Compound & Space group & System & Theory & Result & experimental value \\
\hline
TiIrZnAl & F-43m, #216 & - & PBEsol & lowest zone-center optical phonon frequency (negative if imaginary) 123.1 cm-1 & - \\
SrTiO3 & P21/m & -3% uniaxial strain along [001] & PBEsol & lowest zone-center optical phonon frequency (negative if imaginary) 62.99 cm-1; mean high-frequency relative permittivity 3.631; n_avg (long-wavelength limit, mean over directions) 1.905 & unstrained SrTiO3 (Pm-3m): electronic permittivity 6.2 (from n squared); unstrained SrTiO3 (cubic perovskite, Pm-3m): refractive index 2.38 (at 633 nm, 298 K) \\